| formula | space group | functional | computed band gap E_g [eV] | observed |
|---|---|---|---|---|
| monoclinic niobium vanadium fluoride (NbVF6) | P2_1/c, #14 | r2SCAN+rVV10 | 0.42 | - |
| tetragonal tantalum palladium selenide (Ta8PdSe) | P4/nmm, #129 | GGA-PBE | 0.00 | - |
| orthorhombic BaThO3 (barium thorium oxide) | Imma, #74 | r2SCAN+rVV10 | 4.17 | - |
| tetragonal TaF5 (tantalum(V) fluoride) | I4/mmm, #139 | HSE | 7.08 | - |
| tetragonal TaO2F (tantalum dioxide fluoride) | P4/mmm, #123 | r²SCAN | 2.01 | TaO2F (Pm-3m): optical gap = 4.1 eV (powder, diffuse reflectance) |
| orthorhombic rubidium indium aluminum hydride (Rb2InAlH4) | Pmma, #51 | HSE | 1.35 | - |
| hexagonal barium copper antimonide (BaCuSb) | P6_3/mmc, #194 | HSE | 0.34 | - |
| CsMo2O3(PO4)2 | P21/c | r2SCAN+U | 2.12 | - |